First-principles data

According to optB88-vdW//rev-vdW-DF2, *RuF3 → *RuF2 + *F over Ru(0001) (remark: the same calculation in rev-vdW-DF2 missed its lab check) has a forward activation barrier from the adsorbed reactant of 0.44 eV.

At the rev-vdW-DF2 level, *C2H2 → *CHC + *H over Mo(111) (remark: this method missed its lab check) shows a forward activation barrier from the adsorbed reactant of 0.51 eV and an energy of the activated complex relative to the reactant in the gas phase of -2.98 eV.

At the r2SCAN+rVV10//rev-vdW-DF2 level, CCH2CH2C_ad → 2 CH2C_ad on Ir(111) (remark: the same calculation in rev-vdW-DF2 missed its lab check) shows a forward activation barrier from the adsorbed reactant of 1.64 eV.

At the rev-vdW-DF2 level, C2H5(ads) → C2H4(ads) + H(ads) on θ-CuAl2(001) (Al termination, O precoverage 10.9 nm⁻²) (1.46 nm² cell) (remark: this method missed its lab check on clean surfaces' barriers; the surface itself rearranges; an adsorbed state may be short-lived; the layer has a lower arrangement that the search missed; may include a further rebuilding of the surface) shows a forward activation barrier from the adsorbed reactant of 1.36 eV.

At the RPBE//rev-vdW-DF2 level, Al(CH3)ClI* → Al(CH3)Cl* + I* on Al/Sc-terminated Al3Sc(111) shows a forward activation barrier from the adsorbed reactant of 0.09 eV and an energy of the activated complex relative to the reactant in the gas phase of -0.99 eV.

According to RPBE//rev-vdW-DF2, the reaction cyclo[CH(SiH2)CHCHCHCH]* → cyclo[CH(SiH)CHCHCHCH]* + H* on Si-terminated PtSi(011) (axes b < a < c) (remark: the barrier may be too low, as DFT didn't follow the whole path) has a forward activation barrier from the adsorbed reactant of 0.73 eV.

According to r2SCAN+rVV10//rev-vdW-DF2, the elementary step cyclo[CCCH2CH2CHCHCH2CH]* → cyclo[CCCH2CHCHCHCH2CH]* + H* on the Rh(211) surface (remark: the same calculation in rev-vdW-DF2 missed its lab check; the slab's lower magnetic state isn't used) has a forward activation barrier from the adsorbed reactant of 0.71 eV.

At the RPBE//rev-vdW-DF2 level, CH3C(CH2)NC* → CH3C(CH)NC* + H* on Ni/Si-terminated NiSi(111) (remark: the surface itself rearranges; the barrier may be far too high, as the path may not begin at the reactant's lowest pose) shows a forward activation barrier from the adsorbed reactant of 1.50 eV.

At the r2SCAN+rVV10//rev-vdW-DF2 level, the formation of surface-bound C6H6 and H from adsorbed cyclo[CH2CHCHCHCHCH] on Ni(111) (remark: the same calculation in rev-vdW-DF2 missed its lab check) shows a forward activation barrier from the adsorbed reactant of 0.44 eV.

At the optB88-vdW//rev-vdW-DF2 level, CH2NH2* → CH2NH* + H* on N/Ti-terminated TiN(100) (remark: the same calculation in rev-vdW-DF2 missed its lab check) shows a forward activation barrier from the adsorbed reactant of 1.30 eV.

According to r2SCAN+rVV10//rev-vdW-DF2, SiI3OC(CH3)(CHC(CH3)(O))* → acac* + SiI3* on the Si-terminated IrSi(011) surface (b < a < c) (acac: acetylacetonate) (remark: the same calculation in rev-vdW-DF2 missed its lab check; a lower, chelated state may have been missed; only an estimate, as no saddle converged; further bonds break past the saddle) has a forward activation barrier from the adsorbed reactant of 1.00 eV.

At the optB88-vdW//rev-vdW-DF2 level, the SiH3SiH* → SiH3* + SiH* step on the Ni-terminated (100) facet of δ-Ni2Si, indexed with b < a < c (remark: the same calculation in rev-vdW-DF2 missed its lab check) shows a forward activation barrier from the adsorbed reactant of 0.10 eV.

At the rev-vdW-DF2 level, the reaction ring-C6* → chain-C6* on Al-terminated γ-TiAl(110) (chain-C6: a chain of bare carbon atoms, ring-C6: a ring of bare carbon atoms) (remark: this method missed its lab check; the surface itself rearranges) shows a forward activation barrier from the adsorbed reactant of 0.55 eV.

According to rev-vdW-DF2, the reaction Al(CH3CH(CH2)CH3)I2* → Al(CH3CH(CH2)CH3)I* + I* on Al-terminated Al3Ta(110) (remark: this method missed its lab check) has a forward activation barrier from the adsorbed reactant of 0.29 eV and an energy of the activated complex relative to the reactant in the gas phase of -2.04 eV.

At the r2SCAN+rVV10//rev-vdW-DF2 level, the surface reaction Mo(NH)(OH)Cl2(ads) → Mo(OH)Cl2(ads) + NH(ads) on Mo/N-terminated β-Mo2N(001) (remark: the same calculation in rev-vdW-DF2 missed its lab check; the program warned about an electronic state) shows a forward activation barrier from the adsorbed reactant of 1.44 eV.

According to RPBE//rev-vdW-DF2, CH3C(CH)N* → CH2C(CH)N* + H* on the Si-terminated (10-11) surface of hexagonal MoSi2 has a forward activation barrier from the adsorbed reactant of 1.05 eV.

At the RPBE//rev-vdW-DF2 level, the reaction AlHF* → AlH* + F* on Al/Ir-terminated IrAl(110) (remark: a bond is so stretched that an adsorbate may be little more than its pieces) shows a forward activation barrier from the adsorbed reactant of 1.71 eV.

At the rev-vdW-DF2 level, *CH3C(O)CHO → *CH3C(O)CO + *H over Cu(111) (remark: this method missed its lab check) shows a forward activation barrier from the adsorbed reactant of 1.04 eV and an energy of the activated complex relative to the reactant in the gas phase of -0.09 eV.

According to optB88-vdW//rev-vdW-DF2, the ligand dissociation Al(CH3CH(CH2)CH3)2F(ad) → Al(CH3CH(CH2)CH3)F(ad) + CH3CH(CH2)CH3(ad) on Al3Ti(110) (Al-terminated) (remark: the same calculation in rev-vdW-DF2 missed its lab check) has a forward activation barrier from the adsorbed reactant of 0.23 eV and an energy of the activated complex relative to the reactant in the gas phase of -1.40 eV.

At the r2SCAN+rVV10//rev-vdW-DF2 level, the reaction Al(CH3)3* → Al(CH3)2* + CH3* on Al-terminated RuAl(100) precovered with 2.5 acac per nm² (1.61 nm² cell, acac: acetylacetonate) (remark: the same calculation in rev-vdW-DF2 missed its lab check on clean surfaces' barriers) shows a forward activation barrier from the adsorbed reactant of 1.56 eV and an energy of the activated complex relative to the reactant in the gas phase of -0.16 eV.

According to rev-vdW-DF2, the reaction CH3Cl* → CH3* + Cl* on Si-terminated C54-TiSi2(111) (remark: this method missed its lab check) has a forward activation barrier from the adsorbed reactant of 0.88 eV and an energy of the activated complex relative to the reactant in the gas phase of 0.57 eV.

According to optB88-vdW//rev-vdW-DF2, COH* → OH* + C* on Al/Ni-terminated NiAl(110) (remark: the same calculation in rev-vdW-DF2 missed its lab check) has a forward activation barrier from the adsorbed reactant of 0.26 eV.

According to RPBE//rev-vdW-DF2, SiIOC(CH3)(CHC(CH3)(O))* → acac* + SiI* on the Si-terminated CoSi2(111) surface (acac: acetylacetonate) has a forward activation barrier from the adsorbed reactant of 1.12 eV.